DFT results

C10H20CaN2O8S2 (space group P-1) | r²SCAN+rVV10 | 45 component of the elastic stiffness tensor in Voigt notation 13.0 GPa | 46 component of the elastic stiffness tensor in Voigt notation 1.1 GPa | 56 component of the elastic stiffness tensor in Voigt notation 0.2 GPa
CeCrO6Sr2 (space group P2_1/c) | r²SCAN+U shifted to the HSE06 gap | long-wavelength refractive index 2.20 | optical dielectric constant 4.85 | RI at 589 nm 2.34 | long-wavelength birefringence 0.084 | double refraction for 589 nm light 0.136 | direct-transition absorption onset at α = 1 × 10⁴ cm⁻¹ 2.76 eV